Calculated properties

Calculations on In3PSb2 (space group I-4m2) with B3LYP yield a calculated E$_g$^dir of 0.351 eV.